- F at the coincidence interface of Ir(111) with N-terminated WC-type TaN(0001), one solute atom per 1.02 nm², matched at 16:13 surface cells, rotated by 13.9°, TaN strained by 2.7% and 2.7%: r2SCAN (remark: not checked against measurements; an idealized interface, with no sites tried inside the TaN; the fracture surfaces are metastable; the host has moments that may be an artifact) free-surface segregation energy from a substitutional site in bulk Ir (negative if bound) (solute on the TaN fracture surface) -7.53 eV
- nickel interstitial in amorphous La2Hf2O7, charge state +2, EF at midgap, averaged over the lowest-energy site of each cell: r2SCAN (remark: not checked against measurements; a learned potential made the glass) solution energy (against bulk Ni) 1.16 eV, solution energy (against a free Ni atom) -3.43 eV
- gallium zinc oxide (amorphous, 2 Ga per 1 Zn), Ga atom (neighbours O at 1.87, 1.87 and 1.93 Å; H at 1.55 Å; nearest metal Zn at 2.80 Å; 1.55 Å from the defect) at an O vacancy holding two H (charge 0; as two H on metals; the missing O was bonded to 2 Ga and 1 Zn; nearest metals Ga at 1.7 Å, Ga at 1.9 Å, Zn at 2.0 Å, Zn at 3.0 Å and Ga at 3.1 Å): LAK ΔSCF on r²SCAN geometries (remark: not checked against measurements; a learned potential made the glass) core-level Ga 2p binding-energy shift (relative to its element's mean in the defect-free film) -0.23 eV
- TiN(111), with a full layer of O in the places of the next N, and H on one O in three, C atom (in C2H6Al; bonded to 3 H and Al; C-Al 1.99 Å) of the adsorbed product of the step O-H* + AlMe3 → O-AlMe2* + CH4, coverage 1.08 per nm²: PBEsol ΔSCF on r²SCAN+rVV10 geometries (remark: its lab check passed, but had no case like this; an idealized termination; the product may have lower forms; the hole is probably overscreened in this small cell) core-level C 1s binding energy (from the Fermi level, calibrated to one measured line) 284.07 eV